First-principles data

CoNiCu (space group I4mm), (110) surface plane, d_slab = 7.0 Å / PBEsol / density of states within about 0.2 eV of the Fermi energy 1.090 states/eV per atom / spin polarisation in the vicinity of the Fermi level -65.62 % / largest on-site spin moment 1.849 Bohr magnetons
CaPd2As2, (100) film, roughly 9 angstroms thick, using the ordered phase's crystallographic axes, outermost arsenic atoms replaced by antimony / LDA / density of states within about 0.2 eV of the Fermi energy 0.511 states/eV per atom
Sn3Si2CGe4 (space group Imm2), (100) surface plane, d_slab = 6.0 Å / r2SCAN / density of states within about 0.2 eV of the Fermi energy 0.237 states/eV per atom
Fe2Mn (space group P-3m1), (0001) surface plane, d_slab = 17.9 Å / PBE (remark: not the ground state; doubtful) / density of states within about 0.2 eV of the Fermi energy 1.343 states/eV per atom / spin polarisation in the vicinity of the Fermi level -7.90 % / largest on-site spin moment 0.994 Bohr magnetons
tetragonal zirconium trialuminide, (100) surface plane, d_slab = 10.0 Å / r2SCAN / density of states within about 0.2 eV of the Fermi energy 0.370 states/eV per atom
Pt2Mo-type MoNi2 (space group Immm), (001) surface plane, d_slab = 15.2 Å / PBE / density of states within about 0.2 eV of the Fermi energy 0.963 states/eV per atom
Nb2AsP (space group Imm2), (100) surface, 8.5 Å film / PBE / density of states within about 0.2 eV of the Fermi energy 0.710 states/eV per atom
SrCdSi3 (space group I4mm), (100) surface plane, d_slab = 7.0 Å / revPBE+D3(BJ) (remark: doubtful) / density of states within about 0.2 eV of the Fermi energy 0.353 states/eV per atom
TaWGe2Si2, (100) film, roughly 8 angstroms thick, using the ordered phase's crystallographic axes, outermost germanium atoms replaced by carbon / r2SCAN+SOC / density of states within about 0.2 eV of the Fermi energy 0.477 states/eV per atom
TaWMo2 (space group Cmm2), (010) surface plane, d_slab = 4.6 Å / PBE / density of states within about 0.2 eV of the Fermi energy 1.030 states/eV per atom
IrSn4 (space group Ccce), (110) surface, 5.6 Å film / RPBE / density of states within about 0.2 eV of the Fermi energy 0.542 states/eV per atom
CuSnO2 (space group P4mm), sheet, 3-layer / LDA (remark: doubtful) / density of states within about 0.2 eV of the Fermi energy 0.338 states/eV per atom
D022 TaPd3 (space group I4/mmm), (100) surface, 7.9 Å film / r2SCAN+rVV10 / density of states within about 0.2 eV of the Fermi energy 0.775 states/eV per atom
GeSi2C2Sn (space group Imm2), (100) surface plane, d_slab = 4.7 Å / r2SCAN / density of states within about 0.2 eV of the Fermi energy 0.323 states/eV per atom
TaNi3 (space group Pmmn), (100) surface plane, d_slab = 4.3 Å / PBE (remark: doubtful) / density of states within about 0.2 eV of the Fermi energy 0.752 states/eV per atom
CrFeTe2 (space group P-3m1), (10-10) surface plane, d_slab = 6.9 Å / PBE / density of states within about 0.2 eV of the Fermi energy 0.889 states/eV per atom / spin polarisation in the vicinity of the Fermi level -50.82 % / largest on-site spin moment 3.285 Bohr magnetons
ZrPtSi2 (space group Pmn21) / PBEsol / density of states within about 0.2 eV of the Fermi energy 0.266 states/eV per atom
NbWMo (space group Fmm2), (010) surface plane, d_slab = 6.8 Å / PBE / density of states within about 0.2 eV of the Fermi energy 1.144 states/eV per atom
rhombohedral elemental antimony, (10-11) surface plane, d_slab = 7.2 Å / PBE / density of states within about 0.2 eV of the Fermi energy 0.157 states/eV per atom
rock-salt hafnium(III) nitride (space group Fm-3m) / PBEsol / density of states within about 0.2 eV of the Fermi energy 0.304 states/eV per atom / average vF 10.90 10⁵ m/s
NiCuAl (space group Cm), (010) surface plane, d_slab = 6.8 Å / r2SCAN / density of states within about 0.2 eV of the Fermi energy 0.644 states/eV per atom
SrAg2 (space group Imma), (110) surface, 4.1 Å film / PBE / density of states within about 0.2 eV of the Fermi energy 0.344 states/eV per atom
C54 titanium digermanide, (001) surface plane, d_slab = 6.5 Å / r2SCAN / density of states within about 0.2 eV of the Fermi energy 0.988 states/eV per atom
Sr2CuO4, (001) film, around 12 Å in thickness, indices relative to the ordered structure's axes / PBEsol (remark: doubtful) / density of states within about 0.2 eV of the Fermi energy 0.665 states/eV per atom